DFT results

* tantalum monocarbide (TaC) (space group Fm-3m), V_C–B complex, B adjacent to 6 Ta: DFT-r2SCAN shortest B-Ta interatomic distance 2.24 angstrom, off-center displacement of B from the vacancy at the nearest ideal C site 0.00 angstrom
* tantalum mononitride (TaN) (space group P-6m2), V_N–B complex, B adjacent to 6 Ta: DFT-r2SCAN shortest B-Ta interatomic distance 2.24 angstrom, off-center displacement of B from the vacancy at the nearest ideal N site 0.00 angstrom